With one-shot HSE06 on r²SCAN+rVV10 orbitals and geometries, we obtain for a free-standing (001) slab of polar orthorhombic (Pca21) HfO2 with 6 cation layers (polar axis c, 1×2 cell, with 2 × (OH⁻ added on the positive face and H⁺ added on the negative face), doped with 1 Al for Hf and 1 interstitial H per 52 Å² cell, dopants in the outermost cation layer at the polarization's positive face) (remark: not checked against measurements) a dissolution energy of aluminium from α-alumina and H2O, with monoclinic HfO2 as by-product of -0.801 eV per Al.